[r2SCAN] CaAl2As2 in R-3m: E_form = -0.8 eV per atom
[GAM] Ba4AgAu2Bi in R3m, ordered, space group R3m, 75% unlike pairs: density of electronic states g(E) within roughly 0.4 eV on either side of the Fermi level = 0.637 states/eV per atom